DFT results

With DFT (r2SCAN), we obtain for BaPd [Cmcm] a modulus of rigidity of 14.6 GPa, a Young's modulus E of 38.2 GPa, a ν of 0.31, a mass per unit volume of 6.61 g/cc, a bulk modulus −V(∂P/∂V) of 33.6 GPa and a universal elastic anisotropy index of 0.30.
Calculations on cubic In2Ge2O7 with DFT (r2SCAN) yield a ∂E_g/∂p of 44.6 meV/GPa, a calculated hydrostatic deformation potential of the gap (dE_g/dlnV) of -10.2 eV, a calculated direct band gap deformation potential ∂E_g,dir/∂ln V of -9.55 eV and a bulk modulus −V(∂P/∂V) of 229 GPa.
Calculations on PdPtAgGa [P4mm] with DFT (r2SCAN) yield a first-neighbor distance r(Pd–Ga) of 2.59 angstrom, a first-neighbor distance r(Pt–Ga) of 2.60 angstrom and a first-neighbor distance r(Pd–Ag) of 2.88 angstrom.
With r²SCAN+rVV10, we obtain for Pt(NH3)2(OH)2Cl2 [P21/m] an average Bader volume of N of 13.2 Å^3, an average Bader volume of H of 2.7 Å^3, an average Bader volume of Pt of 13.3 Å^3, an average Bader volume of O of 16.1 Å^3 and an average Bader volume of Cl of 30.4 Å^3.
Calculations on CsRbAgF4 [Cmcm] with DFT (r2SCAN) yield an average net Bader charge per Cs atom of 0.91 e, an average net Bader charge per Rb atom of 0.91 e, an average net Bader charge per Ag atom of 1.21 e and an average net Bader charge per F atom of -0.76 e.
Calculations on MgNiRhGe [F-43m] with DFT (r2SCAN) yield an average volume per atom of 13.3 Å³/atom.
With r²SCAN shifted to the HSE06 gap, we obtain for NaZnAsO4·2H2O [P-1] a refractive index for 589 nm light polarised at an angle of 39° to the b-axis of 1.61, a 589 nm refractive index along an indicatrix axis inclined at 51° to a of 1.62 and a 589 nm refractive index along an indicatrix axis inclined at 46° to a of 1.65.
Calculations on SrLaCuTe2Se [Cmcm] with r²SCAN+rVV10 shifted to the HSE06 gap yield a refractive index extrapolated to infinite wavelength of 2.80, an electronic contribution to the dielectric constant of 7.82, an index of refraction n for 589 nm light of 3.25, a long-wavelength birefringence of 0.009, a birefringence Δn at 589 nm of 0.152 and an absorption threshold for vertical transitions at α = 1 μm⁻¹ of 1.97 eV.
Calculations on Sr4CaYCu4Ga2O14 [C2] with DFT (r2SCAN) yield a magnetization M of 0.00 Bohr magnetons per atom.
With DFT (r2SCAN), we obtain for MoCr2Ni9 [P4/mmm] a Mo-site V_zz of 1.14 ×10²¹ V/m², an asymmetry parameter of the electric field gradient at Mo of 0.00, a magnitude of the Mo quadrupole coupling constant of 0.608 MHz, a highest-frequency Mo NQR line of 0.183 MHz, a Cr-site V_zz of -0.50 ×10²¹ V/m² and an asymmetry parameter of the electric field gradient at Cr of 0.00.
With DFT (r2SCAN), we obtain for Ni2CoSb [P4/mmm] (remark: metallic, and in good metals electrons carry most of the heat) a B/G ratio of 2.07, a compressional wave velocity of 5.50 km s⁻¹, a transverse sound velocity of 2.98 km s⁻¹, a mean sound velocity v_m of 3.33 km s⁻¹, a θ_Debye of 425 K and a glass limit of κ_lat of 1.2 W/m-K.
With DFT (r2SCAN), we obtain for ZrTiZn4 [Pmmm] a Zr-site V_zz of -11.2 ×10²¹ V/m², an asymmetry parameter of the electric field gradient at Zr of 0.02, a magnitude of the Zr quadrupole coupling constant of 47.7 MHz, a highest-frequency Zr NQR line of 14.3 MHz, a Ti-site V_zz of -5.84 ×10²¹ V/m² and an asymmetry parameter of the electric field gradient at Ti of 0.06.
Calculations on AgAsTeO6 [P-31c] with DFT (r2SCAN) yield an ab-plane effective electron mass of 0.32 mₑ and a c-axis electron effective mass of 0.50 mₑ.
Calculations on Sr2InMoO6 [I4/mmm] with r²SCAN+U yield a magnetization M of 0.00 Bohr magnetons per atom.
Calculations on Rb2LiPS4 [Fddd] with r²SCAN+rVV10 shifted to the HSE06 gap yield a refractive index extrapolated to infinite wavelength of 1.91, an electronic contribution to the dielectric constant of 3.65, an index of refraction n for 589 nm light of 1.96, a long-wavelength birefringence of 0.025, a birefringence Δn at 589 nm of 0.027 and a V-number of 25.
Calculations on C28H40O2 [P-1] with r²SCAN+rVV10 yield an average volume per atom of 8.3 Å³/atom.